## D0a MoNi3
r2SCAN+rVV10 results
modulus of rigidity: 102 GPa
Young's modulus (Y): 270 GPa

## orthorhombic Sc4Sb3S (space group Cmmm)
PBEsol results
modulus of rigidity: 44 GPa
Young's modulus (Y): 112 GPa

## TiSn(BO3)2 (space group R-3)
r2SCAN+rVV10 results
modulus of rigidity: 56 GPa
Young's modulus (Y): 146 GPa

## Cu2ZnSiTeS3 (space group P1)
r2SCAN+rVV10 results
modulus of rigidity: 34 GPa
Young's modulus (Y): 90 GPa

## monoclinic CuZnGaSe3 (space group Cm)
r²SCAN results
modulus of rigidity: 31 GPa
Young's modulus (Y): 80 GPa

## FeSi4P4 (space group P1)
r²SCAN results
modulus of rigidity: 100 GPa
Young's modulus (Y): 235 GPa

## orthorhombic TbPdGe (space group Pnma)
r²SCAN results
modulus of rigidity: 52 GPa
Young's modulus (Y): 136 GPa

## hexagonal Lu3Ni8Al (space group P63/mmc)
r²SCAN results
modulus of rigidity: 59 GPa
Young's modulus (Y): 158 GPa

## tetragonal Fe2CoAl (space group P4/nmm)
r²SCAN results
modulus of rigidity: 84 GPa
Young's modulus (Y): 216 GPa

## tetragonal VMo4Si3 (space group I4/mcm)
r²SCAN results
modulus of rigidity: 134 GPa
Young's modulus (Y): 340 GPa

## monoclinic AgHgBr3 (space group P21/m)
r2SCAN+D4 results
modulus of rigidity: 5 GPa
Young's modulus (Y): 13 GPa

## hexagonal ScNiSn (space group P-62m)
r²SCAN results
modulus of rigidity: 64 GPa
Young's modulus (Y): 162 GPa